Computed values

α-quartz SiO2, Cu_i center, charge 0, spin 1/2, about C2 symmetry, nucleus: Cu with 2 O at 2.15 to 2.16 Å and 1 Si at 2.33 Å, part of the defect and with the most spin / PBEsol on HSE06 geometries (remark: this charge is never the stable one) / Voronoi spin population of the atom 0.356 electrons